Calculated properties

When HfZrGe₂O₈ in I4̄, No. 82 is calculated with SevenNet-0+D3(BJ) (machine-learned potential), the modulus of rigidity (Hill average) is 83.04 GPa, the E_VRH is 221.4 GPa, the elastic constant C11 is 378.7 GPa, the elastic constant C12 is 171.5 GPa, the elastic constant C13 is 143.3 GPa and the elastic constant C33 is 324.0 GPa.
When HgZnSe2 in P3m1 is calculated with PBE (remark: doubtful), the modulus of rigidity (Hill average) is 13.19 GPa, the E_VRH is 36.46 GPa, the elastic constant C11 is 65.93 GPa, the elastic constant C12 is 44.83 GPa, the elastic constant C13 is 38.37 GPa and the elastic constant C33 is 89.47 GPa.